Computed values

1. antiperovskite InSm3N: GGA-PBEsol Eg (PBEsol, f bands excluded, Hubbard-I valence) 0.0 eV
2. tetragonal UPS in P4/nmm, tetragonal: GGA-PBEsol Eg (PBEsol, f bands excluded, Hubbard-I valence) 0.0 eV
3. tetragonal EuAsO4 (europium arsenate) in I41/a, tetragonal: GGA-PBEsol Eg (PBEsol, f bands excluded, Hubbard-I valence) 4.0 eV
4. EuBiO4 in Fddd: GGA-PBEsol Eg (PBEsol, f bands excluded, Hubbard-I valence) 0.0 eV